Within rev-vdW-DF2, an ordered monolayer of the amine C4H11N (R-NH2 → RNH2*, R = butyl) on pristine Cu(110) (3.72 × 10¹⁴ molecules/cm², 1 per cell) is found to have a tail gauche bond count of 0 per cell, an average number of molecule–surface bonds of 1 per molecule and a bond length between the molecule's anchoring N atom and the substrate Cu of 2.09 Å.